DFT results

HISS predicts that an intact Ge-O bond near the HfO2/Ge interface on the (001) face (0.0 Å into the Ge from interface 1, the upper (001) face of Ge against HfO2, total charge 0, reaction: Ge-O + H2 → Ge-H + H-O) (remark: one path at one site in one model; the bonds that change differ from those named; an end point may not be fully relaxed; the path dips below its end; not checked against measurements) has a ΔEFS vs. neutral site + H2(g) of 0.24 eV.